Within hybrid DFT (HSE06), Ta on Hf's site next to interstitial H in HfO2 [Pca21] (charge -1, spin 1/2, about C1 symmetry, nucleus: Ta with 1 H at 1.82 Å and 7 O at 2.02 to 2.73 Å, part of the defect and with the most spin) (remark: transition-metal guests' couplings missed their lab check; much of the isotropic part may be the PAW potential's error; the PAW potential made test molecules' isotropic parts too large; the electron may be partly the host's own; the orbital term is left out, and may be large; the isotropic part lacks core polarization; in a test radical the isotropic part was over 25% off the all-electron value) is found to have an A(¹⁸¹Ta) principal component (smallest in magnitude) of -236 MHz, a ¹⁸¹Ta hyperfine matrix eigenvalue with the middle absolute value of -344 MHz and a principal ¹⁸¹Ta hyperfine coupling constant (largest in magnitude) of -447 MHz.